DFT results

Task: estimate the rev-vdW-DF2 result for Ti2MoPt [Fm-3m] (remark: doubtful).
Answer: DOS near EF (about ±0.2 eV) 0.362 states/eV per atom

Task: estimate the DFT-LDA result for NaMoO₃ [#167] (under biaxial strain of +0.5% in the (0001) plane).
Answer: DOS near EF (about ±0.2 eV) 0.213 states/eV per atom, strain energy per atom 0.459 meV atom⁻¹ and average in-plane stress (σxx + σyy)/2 (tensile > 0) 1.281 GPa

Task: estimate the GGA-PBE result for GaAlO3 [Pm-3m].
Answer: DOS near EF (about ±0.2 eV) 0.436 states/eV per atom

Task: estimate the WC result for NiAs-type platinum monobismuthide.
Answer: DOS near EF (about ±0.2 eV) 0.463 states/eV per atom and mean carrier speed at the Fermi energy 9.162 10⁵ m/s

Task: estimate the GGA-PBEsol result for Co₂Pd [#71] (under biaxial strain of -1.5% in the (001) plane).
Answer: DOS near EF (about ±0.2 eV) 1.076 states/eV per atom, mean carrier speed at the Fermi energy 2.899 10⁵ m/s, spin polarization P close to the Fermi level -75.55 %, maximum atom-resolved spin moment 1.740 μB and average in-plane stress (σxx + σyy)/2 (tensile > 0) -5.690 GPa

Q: What does rev-vdW-DF2 give for SnMoS2Se2 [R3m]?
A: The DOS near EF (about ±0.2 eV) is 0.277 states/eV per atom.

Q: What does GGA-PBE give for NbIr₃ [#221]?
A: The DOS near EF (about ±0.2 eV) is 0.401 states/eV per atom, the mean carrier speed at the Fermi energy is 5.965 10⁵ m/s, the Voigt–Reuss–Hill shear modulus is 203.5 GPa, the Hill Young's modulus EH is 502.2 GPa, the second-order elastic constant C11 is 518.8 GPa and the second-order elastic constant C12 is 212.5 GPa.

Task: estimate the MS2 result for Nb₃Ir [#223] (under biaxial strain of +2.4% in the (001) plane) (remark: doubtful: the k-mesh, or the interpolation on it, may be too coarse).
Answer: DOS near EF (about ±0.2 eV) 0.627 states/eV per atom

Task: estimate the GGA-PBEsol result for InGa₂Bi₃ [#156] (under biaxial strain of -0.8% in the (0001) plane).
Answer: DOS near EF (about ±0.2 eV) 0.122 states/eV per atom, strain energy per atom 0.939 meV atom⁻¹ and average in-plane stress (σxx + σyy)/2 (tensile > 0) -0.590 GPa

Q: What does r2SCAN+SOC give for TaInS₂ [#187] (+1.5% [1-100] uniaxial strain)?
A: The DOS near EF (about ±0.2 eV) is 0.305 states/eV per atom and the mean carrier speed at the Fermi energy is 5.319 10⁵ m/s.

Q: What does GGA-PBE give for Ba-122 (Ba122) (under biaxial strain of -1.5% in the (001) plane) (remark: doubtful)?
A: The DOS near EF (about ±0.2 eV) is 0.718 states/eV per atom, the strain energy per atom is 3.549 meV atom⁻¹ and the average in-plane stress (σxx + σyy)/2 (tensile > 0) is -1.781 GPa.

Q: What does r2SCAN+rVV10 give for Sn2SiGe3 [P3m1] (+1% biaxial strain in the (0001) plane)?
A: The DOS near EF (about ±0.2 eV) is 0.034 states/eV per atom.

Task: estimate the r2SCAN meta-GGA result for delta′-niobium nitride [#194].
Answer: DOS near EF (about ±0.2 eV) 0.176 states/eV per atom and mean carrier speed at the Fermi energy 4.536 10⁵ m/s

Q: What does GGA-PBEsol give for PtNi₂ [#10] (under biaxial strain of +0.5% in the (001) plane)?
A: The DOS near EF (about ±0.2 eV) is 1.619 states/eV per atom, the spin polarization P close to the Fermi level is -60.05 %, the maximum atom-resolved spin moment is 0.747 μB, the strain energy per atom is 0.806 meV atom⁻¹ and the average in-plane stress (σxx + σyy)/2 (tensile > 0) is 2.255 GPa.

Task: estimate the rev-vdW-DF2 result for CuSn₂GeO₄ [#8] (pressure: 2 GPa).
Answer: DOS near EF (about ±0.2 eV) 0.402 states/eV per atom, spin polarization P close to the Fermi level -8.80 % and maximum atom-resolved spin moment 0.288 μB

Q: What does DFT-LDA give for Zr₂Zn [#139]?
A: The DOS near EF (about ±0.2 eV) is 1.097 states/eV per atom and the mean carrier speed at the Fermi energy is 3.342 10⁵ m/s.